Computed values

According to RPBE, interstitial O at the Σ5 (310)[001] symmetric tilt grain boundary in bcc Mo (oxygen at an areal density of one atom per 0.31 nm² of interface, tensile loading normal to the interface at 0 K, no transverse strain allowed, 52-site bicrystal with a minimum width of 5.2 Å and interfaces 13 Å apart) (remark: not checked against measurements; the boundary with O rearranged before its highest stress) has a relative change in ideal tensile strength σ_max from the clean-boundary value of -14.6 %.